r2SCAN+rVV10 run on clean (100) surface of TiN, surface Ti atom (bonded to 5 N, and to O of the adsorbate; 0.1 Å below the adsorbate-free surface's top heavy atom; one of 2 alike) beside intact adsorbed tBuCOOH, coverage = 0.86/nm2 (remark: at best metastable, as a reacted form is lower) finished: shortest Ti-N bond distance = 2.02 Å, longest Ti–N bond length = 2.30 Å, surface–adsorbate Ti–O bond length = 2.13 Å